DFT results

PtB (space group P-3m1), (10-10) surface, 10.6 Å film; r2SCAN meta-GGA; surface energy per unit area 1.6 J/m²
ordered ZnGeTe0.5Se0.5 (space group No. 6); r2SCAN meta-GGA (remark: doubtful: this method may have relaxed the cell to another structure than the given one); DOS within ~0.4 eV of EF 0.322 states/eV per atom; ΔE_mix vs. P3m1 ZnGeTe and P3m1 ZnGeSe 1.294 meV/atom